Simulation summary

* Ba8Sb3P (Amm2): r2SCAN+SOC (remark: doubtful: the cell and its end members may not have kept one structure) enthalpy of mixing ΔH_mix from the I4/mmm end members Ba2Sb and Ba2P 14.62 meV/atom
* monoclinic Au5Ta (C2/m, No. 12), biaxially strained by +3% in the (001) plane, cell otherwise fixed: CHGNet 0.3.0 (machine-learned potential) (remark: doubtful: it relaxed to a cell whose proportions differ from the given one's by over 8%) strain energy Es 12.57 meV/atom, avg. in-plane stress (+ = tension) 2.823 GPa
* TaW2MoCo2 (Fmm2): SevenNet-l3i5 (machine-learned potential) average volume per atom 14 Å³/atom
* cubic PbNiIrCd (F-43m, No. 216): LAK calculated band gap 0.0 eV
* trigonal Bi4P2S3 (P-3m1, No. 164): HSE06+D3 average volume per atom 25 Å³/atom
* rhombohedral Cu2CoLa (R3m, No. 160): DFT-PBEsol softest optical mode frequency at q = 0 (negative if unstable) 68.21 cm^-1
* NaCl-type thorium nitride: DFT-PBEsol (remark: without LO-TO splitting) highest phonon wavenumber at q = 0 (without LO–TO splitting) 371 cm^-1
* orthorhombic Ag2Cs2SiC3 (Pmm2, No. 25): PBEsol+D3(BJ) (remark: doubtful: it relaxed to a cell whose proportions differ from the given one's by over 8%) hole effective mass (harmonic mean over directions) 1.529 m_e